Simulation summary

Compound	Symmetry	Case	Method	Remark	Result	experiment
ordered Mg0.5Zn0.5O	P4/mmm	(001) biaxial strain, ε = -0.75%	r2SCAN meta-GGA	-	calculated band gap 2.45 eV	Mg0.5Zn0.5O (alloy): band gap 4.5 eV (film, metastable solid solution)
cubic HfO2	Fm-3m	-	DFT-LDA	doubtful: it includes the strain energy of another functional's geometry	energy relative to the P42/nmc structure 14.93 meV/atom	-